Calculated properties

| compound | symmetry | case | method | heat of solution of Si on C's site [eV] | heat of solution of Si on C's site at saturation [eV] | change of volume by one atom of Si on C's site [Å³] |
|---|---|---|---|---|---|---|
| TiNb2C3 | C2/m, #12 | single silicon impurity atom | r²SCAN | 3.27 | 3.79 | 10.8 |
| TaNb2C3 | C2/m, #12 | single silicon impurity atom | r²SCAN | 3.52 | 4.12 | 10.9 |
| HfNb2C2 | Immm, #71 | single silicon impurity atom | r²SCAN | 1.76 | 3.57 | 12.1 |
| Ti5Al2C3 MAX phase | - | single silicon impurity atom | PBEsol | 1.73 | 3.23 | 11.5 |
| TiTaC2 | R-3m, #166 | single silicon impurity atom | r²SCAN | 2.96 | 3.43 | 10.5 |